Calculated properties

Task: estimate the transition-state theory on rev-vdW-DF2//r2SCAN+rVV10 result for the reaction O-H* + O-AlBr2* → (O)2AlBr* + HBr (later ligand exchange; following O-H* + AlBr3 → O-AlBr2* + HBr; the grafted Al is bonded to one O and one OH of the surface) on OH-terminated amorphous SiO2 (4.1 OH/nm²) (1.45 nm² cell) (remark: r2SCAN+rVV10 missed its lab check on barriers; one patch of a glass that a learned potential made; the products lie above the transition state).
Answer: log10 of the rate constant of crossing the barrier in s⁻¹ (100 °C) -2.5, log10 of the rate constant of crossing the barrier in s⁻¹ (200 °C) 0.9, log10 of the rate constant of crossing the barrier in s⁻¹ (300 °C) 3.1 and log10 of the rate constant of crossing the barrier in s⁻¹ (400 °C) 4.7